{"formula": "HfCrAl6", "sg": "P4/mmm", "xc": "r2SCAN", "density [g/cm³]": 5.13, "energy above competing phases [meV/atom]": 19, "cohesive energy [eV/atom]": 4.23, "states at Fermi level [per eV per atom]": 0.32}
{"formula": "bcc SF₆", "sg": "Im3̄m", "xc": "rev-vdW-DF2", "density [g/cm³]": 2.40, "energy above competing phases [meV/atom]": 6, "lab value": "SF6 (phase not stated): density = 2.51 g/cm³ (solid)"}
{"formula": "Ni6Si2B", "sg": "P-62m", "xc": "r2SCAN", "density [g/cm³]": 7.73, "energy above competing phases [meV/atom]": -16, "cohesive energy [eV/atom]": 5.29, "states at Fermi level [per eV per atom]": 0.41}
{"formula": "Ga1 Gd3 O1", "sg": "Pm3̄m", "xc": "r2SCAN+rVV10", "density [g/cm³]": 8.73, "energy above competing phases [meV/atom]": 35, "cohesive energy [eV/atom]": 5.27, "states at Fermi level [per eV per atom]": 0.40}
{"formula": "Ba1 Ga1 Mg2 Si1", "sg": "I4mm", "xc": "r2SCAN", "density [g/cm³]": 3.80, "energy above competing phases [meV/atom]": -7, "cohesive energy [eV/atom]": 3.00, "states at Fermi level [per eV per atom]": 0.30}
{"formula": "Nb1 Si2 Ti2", "sg": "P4/mbm", "xc": "r2SCAN+rVV10", "density [g/cm³]": 5.33, "energy above competing phases [meV/atom]": 21, "cohesive energy [eV/atom]": 6.06, "states at Fermi level [per eV per atom]": 0.44}
{"formula": "Pb2InI5", "sg": "I4/mcm", "xc": "r2SCAN+rVV10", "density [g/cm³]": 6.53, "energy above competing phases [meV/atom]": 16, "cohesive energy [eV/atom]": 2.68}
{"formula": "Cu1 La1 O8 W2", "sg": "P1̄", "xc": "r2SCAN", "density [g/cm³]": 7.10, "energy above competing phases [meV/atom]": 13, "cohesive energy [eV/atom]": 6.34}
{"formula": "Al1 As1 Cd1 Te1", "sg": "R3m", "xc": "r2SCAN+rVV10", "density [g/cm³]": 5.09, "energy above competing phases [meV/atom]": 114, "cohesive energy [eV/atom]": 3.11}
{"formula": "Co1 Ga4 Sc1", "sg": "Cmcm", "xc": "r2SCAN", "density [g/cm³]": 6.76, "energy above competing phases [meV/atom]": 56, "cohesive energy [eV/atom]": 3.76, "states at Fermi level [per eV per atom]": 0.33}
{"formula": "S3 Sr1", "sg": "Aea2", "xc": "r2SCAN", "density [g/cm³]": 3.03, "energy above competing phases [meV/atom]": 32, "cohesive energy [eV/atom]": 3.85}
{"formula": "Nb4 Rh2 Te13", "sg": "C2/m", "xc": "r2SCAN+rVV10", "density [g/cm³]": 6.98, "energy above competing phases [meV/atom]": 43, "cohesive energy [eV/atom]": 4.22, "states at Fermi level [per eV per atom]": 0.17}
{"formula": "Hf1 Re1 Si1", "sg": "P6̄2m", "xc": "r2SCAN", "density [g/cm³]": 13.89, "energy above competing phases [meV/atom]": -226, "cohesive energy [eV/atom]": 7.03, "states at Fermi level [per eV per atom]": 0.22}
{"formula": "Cu1 Sb2 Sr1", "sg": "Pnma", "xc": "r2SCAN", "density [g/cm³]": 6.14, "energy above competing phases [meV/atom]": 26, "cohesive energy [eV/atom]": 3.29, "states at Fermi level [per eV per atom]": 0.41}
{"formula": "In1 O32 V8 Y7", "sg": "I4̄", "xc": "r2SCAN", "density [g/cm³]": 4.90, "energy above competing phases [meV/atom]": 29, "cohesive energy [eV/atom]": 6.46}
{"formula": "Ca7 Ge1 O32 Zn24", "sg": "P1", "xc": "B3LYP", "density [g/cm³]": 4.70, "energy above competing phases [meV/atom]": 97}
{"formula": "ilmenite-type MnGeO₃", "sg": "R3̄", "xc": "r2SCAN+U", "density [g/cm³]": 5.57, "energy above competing phases [meV/atom]": -11, "lab value": "MnGeO3 (orthopyroxene, Pbca): density = 4.777 g/cm³ (calculated from lattice constants, X-ray diffraction)"}
{"formula": "Cu1 P3 Si2", "sg": "Cc", "xc": "r2SCAN", "density [g/cm³]": 3.30, "energy above competing phases [meV/atom]": -100, "cohesive energy [eV/atom]": 4.17}
{"formula": "CuInTe2", "sg": "I-42d", "xc": "r2SCAN", "density [g/cm³]": 5.94, "energy above competing phases [meV/atom]": -31, "cohesive energy [eV/atom]": 3.07, "lab value": "density = 6.1 g/cm³ (chalcopyrite), cohesive energy = 2.78 eV per atom (mass spectrometry)"}
{"formula": "S1 Se1 W1", "sg": "P3̄m1", "xc": "r2SCAN+rVV10", "density [g/cm³]": 8.43, "energy above competing phases [meV/atom]": 11, "cohesive energy [eV/atom]": 5.48}
{"formula": "Sc1 Zr3", "sg": "Pm3̄m", "xc": "r2SCAN", "density [g/cm³]": 5.65, "energy above competing phases [meV/atom]": 80, "cohesive energy [eV/atom]": 5.21, "states at Fermi level [per eV per atom]": 1.51}
{"formula": "Lu2 Se1", "sg": "P6₃/mmc", "xc": "r2SCAN", "density [g/cm³]": 9.28, "energy above competing phases [meV/atom]": 31, "cohesive energy [eV/atom]": 4.90, "states at Fermi level [per eV per atom]": 0.62}
{"formula": "antiperovskite Ti3InC", "sg": "Pm-3m", "xc": "r2SCAN", "density [g/cm³]": 5.92, "energy above competing phases [meV/atom]": -10, "cohesive energy [eV/atom]": 5.45, "states at Fermi level [per eV per atom]": 0.63}
{"formula": "Ga2 Mg1 N4 Sn1", "sg": "Pc", "xc": "r2SCAN", "density [g/cm³]": 5.60, "energy above competing phases [meV/atom]": 14, "cohesive energy [eV/atom]": 4.29}